Simulation summary

Calculations on CuHgInTe3 (Cm) with GGA-PBEsol yield a formation energy per atom of -0.19 eV per atom.
With HISS, we obtain for a neutral Pt-on-Bi antisite (next to 1 Bi and 3 Pd) in PtPd3Bi8 (R-3) (24-atom cell) a near-Fermi-level density of states (DOS, window half-width ≈ 0.4 eV) of 0.376 states/eV per atom.